Computed values

Formula	System	Functional	Remark	Result
gaseous 2-dimethylaminoethanol (Hdmae)	C atom (bonded to 2 H, N and C), isolated molecule	r2SCAN ΔSCF on r2SCAN+rVV10 geometries	-	binding energy Eb of the carbon 1s level with respect to the vacuum level on a scale anchored to one measured peak 291.40 eV; C 1s chemical shift referenced to the carbon atom bonded to 4 H in the free CH4 molecule 0.56 eV; initial-state component of the C 1s binding energy shift with respect to C coordinated by 4 H atoms in gaseous CH4 1.36 eV; C 1s BE shift due to final-state effects, referenced to C with 4 bonded H neighbors in CH4 vapor -0.80 eV
dehydrated amorphous SiO2 with strained, exposed Si sites and 1.4 free OH/nm²	C atom (bonded to 2 H, C and P) of intact adsorbed BuPO3H2, coverage 0.69 per nm²	PBEsol ΔSCF on r2SCAN+rVV10 geometries	its lab check passed, but had no case like this; one small patch, and a learned potential made the glass; the surface is metastable, as it has a lower form; at best metastable, as a reacted form is lower	C 1s core-electron binding energy (CEBE) from the adsorbate-free substrate's vacuum level on a scale anchored to one measured line 291.89 eV